Crystal; Symmetry; Case; Functional; Volume [Å³/atom]
orthorhombic Co2HfSc3; Fmm2; -; r2SCAN; 18
chalcopyrite N2SiZn; -; at 5 gigapascals; LDA; 10